Q: What does r2SCAN give for rhombohedral La$_2$Y$_2$In (space group #166)?
A: The resistivity × MFP, worst axis is 36.2 ×10⁻¹⁶ Ω m².

Q: What does r2SCAN give for orthorhombic PaSc$_2$Co$_2$ (space group #71)?
A: The resistivity × MFP, worst axis is 38.6 ×10⁻¹⁶ Ω m².

Q: What does r2SCAN give for tetragonal Ni$_6$SbAs (space group #123)?
A: The resistivity × MFP, worst axis is 14.5 ×10⁻¹⁶ Ω m² and the current spin polarisation P is 47 %.

Q: What does r2SCAN give for tetragonal MgCo$_4$Ga$_5$ (space group #123)?
A: The resistivity × MFP, worst axis is 75.4 ×10⁻¹⁶ Ω m².

Task: estimate the r2SCAN result for NaSrCd2F8 (space group Pmmm).
Answer: resistivity × MFP, worst axis 126 ×10⁻¹⁶ Ω m² and current spin polarisation P -100 %

Task: estimate the r2SCAN result for orthorhombic Sc$_6$PdPt$_5$ (space group #65).
Answer: resistivity × MFP, worst axis 9.24 ×10⁻¹⁶ Ω m²

Task: estimate the r2SCAN result for rhombohedral Ni$_3$Pt$_2$ (space group #166).
Answer: resistivity × MFP, worst axis 15.2 ×10⁻¹⁶ Ω m² and current spin polarisation P 28 %

Task: estimate the r2SCAN result for monoclinic BaNi$_2$Sb$_2$ (space group #12).
Answer: resistivity × MFP, worst axis 24.1 ×10⁻¹⁶ Ω m²